Calculations on MgSi23 in Pm-3n with r2SCAN meta-GGA yield an elastic constant (C11) of 142 GPa, an elastic constant (C12) of 50.2 GPa and an elastic constant (C44) of 52.4 GPa.
With r2SCAN meta-GGA, we obtain for Ca₈Mg₂Cu in C2/m an elastic constant (C44) of 8.2 GPa, an elastic constant (C55) of 8.6 GPa, an elastic constant (C66) of 11.6 GPa, an elastic constant (C15) of -1.2 GPa, an elastic constant (C25) of 4.6 GPa and an elastic constant (C35) of -3.4 GPa.